Compound  Symmetry  Functional  Energy relative to the P213 structure [meV/atom]
hexagonal CoSi  No. 194  GFN1-xTB (tight binding)  174.3